Task: estimate the r2SCAN meta-GGA result for ZnNiNa2O4 (space group P2/m) (ε_[100] = +1.2%, uniaxial).
Answer: density of electronic states g(E) within roughly 0.2 eV on either side of the Fermi level 0.252 states/eV per atom, E_strain 0.843 meV/atom and uniaxial normal stress (compression negative) 2.312 GPa

Q: What does DFT-LDA give for MoSi2-type PdTi2?
A: The density of electronic states g(E) within roughly 0.2 eV on either side of the Fermi level is 0.614 states/eV per atom and the average band velocity magnitude at E_F is 4.151 10⁵ m/s.

Task: estimate the SCAN result for BiCa2Sb2 (space group Immm) (under biaxial strain of +2.4% in the (100) plane, other dimensions fixed).
Answer: density of electronic states g(E) within roughly 0.2 eV on either side of the Fermi level 0.428 states/eV per atom

Task: estimate the HSE06 hybrid DFT result for Cu3Ir (space group I4/mmm).
Answer: density of electronic states g(E) within roughly 0.2 eV on either side of the Fermi level 0.257 states/eV per atom and average band velocity magnitude at E_F 3.166 10⁵ m/s

Q: What does HSE06 hybrid DFT give for ZrY2N3 (space group P-3m1) (at 4 gigapascals)?
A: The density of electronic states g(E) within roughly 0.2 eV on either side of the Fermi level is 0.159 states/eV per atom.

Task: estimate the DFT-LDA result for AlAgAu2 (space group C2/m) (with the lattice vectors of Au2AgZn).
Answer: density of electronic states g(E) within roughly 0.2 eV on either side of the Fermi level 0.248 states/eV per atom and average band velocity magnitude at E_F 9.675 10⁵ m/s

Q: What does LDA+SOC give for L10 CuAu (space group P4/mmm) (ε_[100] = +2%, uniaxial)?
A: The density of electronic states g(E) within roughly 0.2 eV on either side of the Fermi level is 0.296 states/eV per atom and the average band velocity magnitude at E_F is 9.378 10⁵ m/s.

Task: estimate the DFT-LDA result for Al4CuMo3 (space group P4/mmm).
Answer: density of electronic states g(E) within roughly 0.2 eV on either side of the Fermi level 0.637 states/eV per atom

Task: estimate the HSE06 hybrid DFT result for Al3NiCoRu (space group P4mm) (biaxially strained by -1% in the (110) plane).
Answer: density of electronic states g(E) within roughly 0.2 eV on either side of the Fermi level 0.194 states/eV per atom, E_strain 3.303 meV/atom and mean in-plane stress σ_∥ (positive = tensile) -4.510 GPa

Task: estimate the GGA-PBEsol result for NiZrSi (space group P4/nmm).
Answer: density of electronic states g(E) within roughly 0.2 eV on either side of the Fermi level 0.585 states/eV per atom, isotropic shear modulus μ (Hill approximation) 95.11 GPa, aggregate Young's modulus Y (VRH) 240.3 GPa, elastic modulus C11 269.9 GPa, elastic modulus C12 102.5 GPa and elastic modulus C13 119.0 GPa

Task: estimate the WC result for Ni4PdCo (space group P3m1).
Answer: density of electronic states g(E) within roughly 0.2 eV on either side of the Fermi level 1.416 states/eV per atom, spin polarization near E_F -74.28 % and maximum site-projected spin moment 1.773 Bohr magnetons

Task: estimate the optB88-vdW result for Cu2Sc (space group P6/mmm).
Answer: density of electronic states g(E) within roughly 0.2 eV on either side of the Fermi level 0.695 states/eV per atom and average band velocity magnitude at E_F 4.344 10⁵ m/s

Task: estimate the r2SCAN meta-GGA result for GaPd2AgSr (space group I-4m2).
Answer: density of electronic states g(E) within roughly 0.2 eV on either side of the Fermi level 0.375 states/eV per atom, ħω_p (directional average) 4.050 eV, ħω_p,ab 4.674 eV, product of resistivity and electron mean free path, averaged over directions 19.07 10⁻¹⁶ Ω m² and ab-plane ρ × λ 14.76 10⁻¹⁶ Ω m²

Q: What does r2SCAN+SOC give for SnAl2Rh2 (space group P-3m1)?
A: The density of electronic states g(E) within roughly 0.2 eV on either side of the Fermi level is 0.400 states/eV per atom.

Task: estimate the DFT-LDA result for TiBe5 (space group P6/mmm) (with the lattice vectors of Be5Zr).
Answer: density of electronic states g(E) within roughly 0.2 eV on either side of the Fermi level 0.341 states/eV per atom

Task: estimate the HISS result for Sn3Pd2 (space group P-3m1).
Answer: density of electronic states g(E) within roughly 0.2 eV on either side of the Fermi level 0.351 states/eV per atom

Q: What does HSE06 hybrid DFT give for WOBr3 (space group C2/m) (ε_[100] = -1%, uniaxial)?
A: The density of electronic states g(E) within roughly 0.2 eV on either side of the Fermi level is 0.446 states/eV per atom.

Q: What does HSE06 hybrid DFT give for Al3Pd2Y (space group P6/mmm) (biaxially strained by -1.5% in the (10-10) plane)?
A: The density of electronic states g(E) within roughly 0.2 eV on either side of the Fermi level is 0.362 states/eV per atom, the E_strain is 5.966 meV/atom and the mean in-plane stress σ_∥ (positive = tensile) is -3.884 GPa.

Task: estimate the GGA-PBEsol result for FeNbF6 (space group Fm-3m) (-1% biaxial strain in the (001) plane).
Answer: density of electronic states g(E) within roughly 0.2 eV on either side of the Fermi level 0.580 states/eV per atom, spin polarization near E_F -100 %, maximum site-projected spin moment 3.440 Bohr magnetons, E_strain 2.121 meV/atom and mean in-plane stress σ_∥ (positive = tensile) -2.264 GPa

Task: estimate the GGA-PBEsol result for SnCdSTe (space group Pmm2) (with the lattice vectors of CdHgSTe).
Answer: density of electronic states g(E) within roughly 0.2 eV on either side of the Fermi level 0.167 states/eV per atom and average band velocity magnitude at E_F 3.816 10⁵ m/s

Q: What does HSE06 hybrid DFT give for AgYMg2 (space group F-43m)?
A: The density of electronic states g(E) within roughly 0.2 eV on either side of the Fermi level is 0.436 states/eV per atom and the average band velocity magnitude at E_F is 5.497 10⁵ m/s.

Task: estimate the DFT-LDA result for GaMg7 (space group Fm-3m).
Answer: density of electronic states g(E) within roughly 0.2 eV on either side of the Fermi level 0.410 states/eV per atom

Task: estimate the r2SCAN+D3(BJ)+SOC result for BiZnZr (space group I4/mmm).
Answer: density of electronic states g(E) within roughly 0.2 eV on either side of the Fermi level 0.481 states/eV per atom

Task: estimate the HSE06 hybrid DFT result for HfS (space group P6_3/mmc).
Answer: density of electronic states g(E) within roughly 0.2 eV on either side of the Fermi level 0.276 states/eV per atom and average band velocity magnitude at E_F 5.131 10⁵ m/s

Task: estimate the HSE03 result for ScCaTeSe (space group R3m) (with the lattice vectors of CaYTeSe).
Answer: density of electronic states g(E) within roughly 0.2 eV on either side of the Fermi level 0.522 states/eV per atom and average band velocity magnitude at E_F 4.261 10⁵ m/s

Q: What does vdW-DF2 give for Pd2PtHf (space group P4/mmm)?
A: The density of electronic states g(E) within roughly 0.2 eV on either side of the Fermi level is 0.435 states/eV per atom, the average band velocity magnitude at E_F is 2.286 10⁵ m/s, the isotropic shear modulus μ (Hill approximation) is 61.83 GPa, the aggregate Young's modulus Y (VRH) is 163.5 GPa, the elastic modulus C11 is 216.7 GPa and the elastic modulus C12 is 146.3 GPa.

Task: estimate the HSE12s result for InAg2Au3 (space group P-6m2).
Answer: density of electronic states g(E) within roughly 0.2 eV on either side of the Fermi level 0.227 states/eV per atom

Task: estimate the GGA-PBEsol result for AgNi2Ru (space group R-3m).
Answer: density of electronic states g(E) within roughly 0.2 eV on either side of the Fermi level 1.180 states/eV per atom, average band velocity magnitude at E_F 3.096 10⁵ m/s, isotropic shear modulus μ (Hill approximation) 88.11 GPa, aggregate Young's modulus Y (VRH) 231.6 GPa, elastic modulus C11 375.4 GPa and elastic modulus C12 150.8 GPa

Q: What does WC give for Heusler SnPd2Hf?
A: The density of electronic states g(E) within roughly 0.2 eV on either side of the Fermi level is 0.411 states/eV per atom and the average band velocity magnitude at E_F is 5.230 10⁵ m/s.

Task: estimate the r2SCAN-L result for TaIr (space group P4/mmm).
Answer: density of electronic states g(E) within roughly 0.2 eV on either side of the Fermi level 0.753 states/eV per atom and average band velocity magnitude at E_F 6.208 10⁵ m/s

Task: estimate the r2SCAN+D3(BJ) result for Zn2Pd3Ti (space group P4/mmm).
Answer: density of electronic states g(E) within roughly 0.2 eV on either side of the Fermi level 0.366 states/eV per atom, spin polarization near E_F 25.87 % and maximum site-projected spin moment 0.667 Bohr magnetons

Q: What does rMS-RPBEl give for WTaHf2C4 (space group I4/mmm)?
A: The density of electronic states g(E) within roughly 0.2 eV on either side of the Fermi level is 0.273 states/eV per atom.